crystal	space group	case	method	result
ordered MgSn0.5Ge0.5P2	I-4	inner-shell 3d electrons of Sn atoms, reference: white tin, in space group 141	r²SCAN	binding energy below the valence band edge 485.23 eV; XPS chemical shift 0.33 eV; initial-state core-level shift -0.42 eV; screening contribution to the core-level shift 0.75 eV
Bi2Al4O9	Pbam	Bi 4f core level, reference: bismuth, in space group 166	r²SCAN	binding energy below the valence band edge 157.28 eV; XPS chemical shift 0.28 eV; initial-state core-level shift -1.26 eV; screening contribution to the core-level shift 1.53 eV
O6 Rh1 Sr3 Y1	R-3c	inner-shell 3d electrons of Rh atoms, reference: rhodium, in space group 225	r²SCAN	binding energy below the valence band edge 308.56 eV; XPS chemical shift 1.36 eV; initial-state core-level shift -0.45 eV; screening contribution to the core-level shift 1.81 eV
Ca2GeO4	Pnma	Ca 2p3/2 core level	HSE06	binding energy below the valence band edge 342.40 eV